First-principles data

crystal; space group; case; theory; computed band gap [eV]
Ga3P2As; Imm2; (010) surface, 5.9 Å film; HSE06@PBE; 0.90
trigonal Ba1 Co1 O2; P3121; -; DFT-PBE; 0.00